DFT results

Ca/Hf co-doped rocksalt Al0.67Sc0.33N with 2.08% Ca and 2.08% Hf on the cation sites, zero stress, one Al30Sc16HfCaN48 special quasirandom structure (SQS) by r2SCAN+rVV10 -> volume/cation 19.12 Å^3
antipolar HfO2 (Pbca, No. 61) with 3.12% N occupancy of the anion positions and 1.56% of the O positions unoccupied to compensate, no applied stress or strain, modeled with a Hf32O61N2 cell by r2SCAN+rVV10 -> volume/cation 33.02 Å^3
antipolar Pbca phase of HfO2 with uncompensated oxygen vacancies at 6.25% of the oxygen sites, no applied stress or strain, modeled with a Hf32O60 cell by r2SCAN+rVV10 -> volume/cation 32.59 Å^3
wurtzite AlN with Mg on 8.33% of the cation sites and Zr on 8.33% of the cation sites, stress-free, one quasi-random Al40Mg4Zr4N48 cell, uniform polarization reversal through the layered hexagonal structure by r2SCAN+rVV10 -> VTS per cation 20.72 Å^3, c/a ratio at the saddle point 1.297, computed band gap (at the transition state) 2.20 eV
polar Pca2₁ phase of Hf0.5Zr0.5O2 with 6.25 cat.% Ga and compensating vacancies on 1.56% of O sites, (001) film, 0% biaxial strain, Hf15Zr15Ga2O63 SQS cell, homogeneous polarization switching via Pbcm with O crossing the cation planes by r2SCAN+rVV10 -> VTS per cation 32.65 Å^3, computed band gap (at the transition state) 3.79 eV
wurtzite AlN with 16.7% Mg and 8.33% Ta on the cation sublattice, zero stress, single Al36Mg8Ta4N48 SQS, homogeneous polarization switching via the nonpolar h-BN-like phase by r2SCAN+rVV10 -> VTS per cation 20.84 Å^3, c/a ratio at the saddle point 1.304, computed band gap (at the transition state) 1.38 eV
polar orthorhombic (Pca21) Hf0.5Zr0.5O2, stress-free, one quasi-random Hf16Zr16O64 cell by r2SCAN+rVV10 -> volume/cation 33.49 Å^3, mean anion polar displacement (fluorite reference) 0.287 Å
Sc-doped m-ZrO2 (P21/c), 6.25 cat% Sc, with 1.56% compensating O vacancies, epitaxial constraint: polar phase (111), biaxial strain +3%, orientation of lowest energy for this phase, 1 SQS, Zr30Sc2O63 by r2SCAN+rVV10 -> volume/cation 34.41 Å^3, average in-plane stress (positive = tensile, negative = compressive) 1.1 GPa
t-phase ZrO2 (P42/nmc) with 6.25% Gd (cation-site basis) and 1.56% compensating O vacancies (O-site basis), epitaxial constraint: polar phase (001), biaxial strain +2%, orientation of lowest energy for this phase, 1 SQS, Zr30Gd2O63 by r2SCAN+rVV10 (remark: the tetragonal cell is distorted, and is tetragonal only on average) -> volume/cation 35.55 Å^3, average in-plane stress (positive = tensile, negative = compressive) 4.3 GPa
polar orthorhombic Hf0.5Zr0.5O2 (space group 29) with a cation-site Sn fraction of 18.8%, zero stress, one Hf13Zr13Sn6O64 SQS supercell, coherent switching, oxygen moving across the cation planes, Pbcm pathway by r2SCAN+rVV10 -> VTS per cation 32.66 Å^3, computed band gap (at the transition state) 3.91 eV
polar Pca2₁ phase of Hf0.5Zr0.5O2 with 12.5 cat.% Nd and compensating vacancies on 3.12% of O sites, zero stress, one Hf14Zr14Nd4O62 SQS supercell, coherent switching, oxygen moving across the cation planes, Pbcm pathway by r2SCAN+rVV10 (remark: 4f levels left out) -> VTS per cation 34.18 Å^3, computed band gap (at the transition state) 3.66 eV
P42/nmc tetragonal HfO2 containing 3.12% cerium on the metal sites, zero stress, one Hf31CeO64 special quasirandom structure (SQS) by r2SCAN+rVV10 -> volume/cation 33.18 Å^3